When Ba4PTe2Br (I4/mmm) is calculated with HSE06 hybrid DFT, the density ρ is 4.641 g/cm^3, the average nearest-neighbor distance is 3.304 Å, the cell length a is 6.829 Å, the length of lattice vector c is 14.05 Å and the mean bond length between the P site and its 6 nearest neighbours is 3.311 Å. When LaPtAl (C2/m) is calculated with r2SCAN meta-GGA, the density ρ is 8.543 g/cm^3, the average nearest-neighbor distance is 2.649 Å, the cell length a is 11.45 Å, the b is 4.473 Å, the length of lattice vector c is 5.551 Å and the ∠(a, c) of the conventional cell is 99.27 degrees. When FeIr3Ga4 (Im-3m) is calculated with r2SCAN meta-GGA, the density ρ is 14.13 g/cm^3, the average nearest-neighbor distance is 2.591 Å, the cell length a is 5.984 Å and the mean bond length between the Fe site and its 8 nearest neighbours is 2.591 Å. We ran r2SCAN meta-GGA on MgGe6 (Cmcm) and found that its density ρ is 5.000 g/cm^3, its average nearest-neighbor distance is 2.580 Å, its cell length a is 3.983 Å, its b is 11.90 Å, its length of lattice vector c is 12.90 Å and its mean bond length between the Mg site and its 14 nearest neighbours is 3.418 Å. We ran r2SCAN meta-GGA on VSi2 (I4/mmm) and found that its density ρ is 4.722 g/cm^3, its average nearest-neighbor distance is 2.547 Å, its cell length a is 3.119 Å, its length of lattice vector c is 7.745 Å and its mean bond length between the Si site and its 10 nearest neighbours is 2.562 Å. In the lab, VSi2 (C40, P6222) shows a density of 4.628 g/cm³ (X-ray). We ran r2SCAN meta-GGA on Na2I3BrF2 (I4mm) and found that its density ρ is 3.899 g/cm^3, its average nearest-neighbor distance is 2.525 Å, its cell length a is 4.913 Å, its length of lattice vector c is 19.22 Å and its mean bond length between the Na site and its 4 nearest neighbours is 2.457 Å. When Cd4HgSTe4 (Cm) is calculated with r2SCAN meta-GGA, the density ρ is 5.979 g/cm^3, the average nearest-neighbor distance is 2.729 Å, the cell length a is 15.07 Å, the b is 4.553 Å, the length of lattice vector c is 11.12 Å and the ∠(a, c) of the conventional cell is 119.8 degrees. When CsRb3Cd4O2S4 (P1) is calculated with r2SCAN meta-GGA, the density ρ is 4.545 g/cm^3, the average nearest-neighbor distance is 2.497 Å, the cell length a is 6.871 Å, the b is 7.396 Å, the length of lattice vector c is 8.388 Å and the mean bond length between the S site and its 3 nearest neighbours is 2.614 Å. When half-Heusler MgCuSb (F-43m) (-1.5% biaxial strain in the (001) plane) is calculated with r2SCAN meta-GGA, the density ρ is 5.976 g/cm^3, the average nearest-neighbor distance is 2.665 Å, the smallest first-neighbour distance of antimony is 2.665 Å, the longest Sb–neighbour distance in the first coordination sphere is 2.665 Å and the perpendicular strain ε⊥ along the (001) normal is 1.425 %. We ran r2SCAN meta-GGA on NbRuFeIn (F-43m) (+1.5% biaxial strain in the (001) plane) and found that its density ρ is 9.835 g/cm^3, its average nearest-neighbor distance is 2.715 Å, its smallest first-neighbour distance of indium is 2.715 Å, its longest In–neighbour distance in the first coordination sphere is 2.715 Å and its perpendicular strain ε⊥ along the (001) normal is -1.217 %. We ran HSE06 hybrid DFT on Rb3NaAu2As2 (Pm) and found that its density ρ is 5.404 g/cm^3, its average nearest-neighbor distance is 2.937 Å, its cell length a is 6.474 Å, its b is 6.288 Å, its length of lattice vector c is 6.417 Å and its ∠(a, c) of the conventional cell is 104.5 degrees. When MoSe2 (R-3m) is calculated with rev-vdW-DF2, the density ρ is 7.016 g/cm^3, the average nearest-neighbor distance is 2.558 Å, the cell length a is 3.278 Å, the length of lattice vector c is 38.74 Å and the mean bond length between the Mo site and its 6 nearest neighbours is 2.558 Å. Measurements on MoSe2 (hexagonal, P63/mmc) find a density of 6.9 g/cm³ (298 K). We ran r2SCAN meta-GGA on Mo5Pd (P4/mmm) and found that its density ρ is 10.36 g/cm^3, its average nearest-neighbor distance is 2.706 Å, its cell length a is 3.189 Å, its length of lattice vector c is 9.243 Å and its mean bond length between the Mo site and its 14 nearest neighbours is 2.910 Å. When Na2O (Fd-3m) is calculated with HSE06 hybrid DFT, the density ρ is 0.842 g/cm^3, the average nearest-neighbor distance is 2.149 Å, the cell length a is 9.925 Å and the mean bond length between the Na site and its 2 nearest neighbours is 2.149 Å. As measured, Na2O (Fm-3m) has a density of 2.36 g/cm³. When Hf7AlN2 (Fm-3m) is calculated with r2SCAN meta-GGA, the density ρ is 12.28 g/cm^3, the average nearest-neighbor distance is 2.410 Å, the cell length a is 8.902 Å and the average distance from the Hf site to its first coordination shell is 2.686 Å. We ran HSE06 hybrid DFT on AgAlPbSe4 (I-4) and found that its density ρ is 5.467 g/cm^3, its average nearest-neighbor distance is 2.472 Å, its cell length a is 6.060 Å, its length of lattice vector c is 10.88 Å and its mean bond length between the Pb site and its 4 nearest neighbours is 2.644 Å. We ran r2SCAN meta-GGA on Sc6SnGeSe4 (C2/m) and found that its density ρ is 5.004 g/cm^3, its average nearest-neighbor distance is 2.734 Å, its cell length a is 20.50 Å, its b is 3.910 Å, its length of lattice vector c is 6.815 Å and its ∠(a, c) of the conventional cell is 109.3 degrees. We ran r2SCAN meta-GGA on Mn2CuC (R-3m) and found that its density ρ is 6.984 g/cm^3, its average nearest-neighbor distance is 2.141 Å, its cell length a is 2.843 Å, its length of lattice vector c is 18.89 Å and its mean bond length between the Cu site and its 12 nearest neighbours is 2.730 Å. When CuTa2O6 (Cmmm) is calculated with r2SCAN meta-GGA, the density ρ is 8.335 g/cm^3, the average nearest-neighbor distance is 1.951 Å, the cell length a is 6.583 Å, the b is 6.876 Å and the length of lattice vector c is 9.180 Å. We ran r2SCAN+D3(BJ) on C6H8S4 (P1) (at 4 GPa) and found that its density ρ is 1.810 g/cm^3, its average nearest-neighbor distance is 1.233 Å and its average distance from the S site to its first coordination shell is 1.578 Å. We ran r2SCAN meta-GGA on Mo3InO9 (P6mm) and found that its density ρ is 4.881 g/cm^3, its average nearest-neighbor distance is 1.886 Å, its cell length a is 7.281 Å, its length of lattice vector c is 4.051 Å and its mean bond length between the Mo site and its 6 nearest neighbours is 1.958 Å. When AlB2-type WB2 is calculated with DFT (PBEsol), the density ρ is 13.08 g/cm^3, the average nearest-neighbor distance is 1.961 Å, the cell length a is 3.013 Å, the length of lattice vector c is 3.319 Å and the mean bond length between the W site and its 12 nearest neighbours is 2.404 Å. When it is measured, a = 3.02, c = 3.05 Å (AlB2 type). When WB2 (hexagonal) is measured, the density is 12.75 g/cm³. When Hf2Ti7C6 (P1) is calculated with r2SCAN meta-GGA, the density ρ is 6.621 g/cm^3, the average nearest-neighbor distance is 2.108 Å, the cell length a is 5.413 Å, the b is 5.413 Å, the length of lattice vector c is 7.754 Å and the average distance from the Ti site to its first coordination shell is 2.156 Å. We ran r2SCAN+rVV10 on InAl3STe5 (Cm) and found that its density ρ is 4.780 g/cm^3, its average nearest-neighbor distance is 2.538 Å, its cell length a is 20.73 Å, its b is 4.161 Å, its length of lattice vector c is 7.103 Å and its ∠(a, c) of the conventional cell is 100.9 degrees. When Cu6Ge (R-3m) is calculated with r2SCAN meta-GGA, the density ρ is 8.957 g/cm^3, the average nearest-neighbor distance is 2.471 Å, the cell length a is 4.079 Å, the length of lattice vector c is 17.52 Å and the mean bond length between the Ge site and its 8 nearest neighbours is 2.503 Å. We ran r2SCAN meta-GGA on Cr3Mo3Sn2 (R-3) and found that its density ρ is 9.376 g/cm^3, its average nearest-neighbor distance is 2.509 Å, its cell length a is 7.007 Å, its length of lattice vector c is 17.03 Å and its mean bond length between the Cr site and its 14 nearest neighbours is 2.862 Å. When TiNbAlC (P-3m1) is calculated with r2SCAN meta-GGA, the density ρ is 5.245 g/cm^3, the average nearest-neighbor distance is 2.329 Å, the cell length a is 3.079 Å, the length of lattice vector c is 13.86 Å and the mean bond length between the Nb site and its 3 nearest neighbours is 2.177 Å. We ran r2SCAN meta-GGA on Sr2HfMoO6 (Fm-3m) and found that its density ρ is 6.865 g/cm^3, its average nearest-neighbor distance is 2.170 Å, its cell length a is 8.082 Å and its mean bond length between the Sr site and its 12 nearest neighbours is 2.858 Å. When Ga2Y3N5 (C2/m) is calculated with HSE06 hybrid DFT, the density ρ is 6.072 g/cm^3, the average nearest-neighbor distance is 2.093 Å, the cell length a is 10.17 Å, the b is 4.778 Å, the length of lattice vector c is 6.891 Å and the ∠(a, c) of the conventional cell is 129.0 degrees. When LaInSe3 (R3m) is calculated with r2SCAN+D3(BJ), the density ρ is 5.243 g/cm^3, the average nearest-neighbor distance is 2.712 Å, the cell length a is 4.299 Å, the length of lattice vector c is 29.13 Å and the mean bond length between the La site and its 6 nearest neighbours is 2.980 Å. Measurements on LaInSe3 (hexagonal) find a density of 5.78 g/cm³ (directly measured density, not X-ray). When Nb3Co (P4/mmm) is calculated with r2SCAN meta-GGA, the density ρ is 8.648 g/cm^3, the average nearest-neighbor distance is 2.762 Å, the cell length a is 4.479 Å, the length of lattice vector c is 3.231 Å and the mean bond length between the Co site and its 8 nearest neighbours is 2.762 Å. We ran r2SCAN meta-GGA on HfMgTi2P2 (I4mm) and found that its density ρ is 6.130 g/cm^3, its average nearest-neighbor distance is 2.620 Å, its cell length a is 3.765 Å, its length of lattice vector c is 13.78 Å and its mean bond length between the P site and its 9 nearest neighbours is 2.669 Å.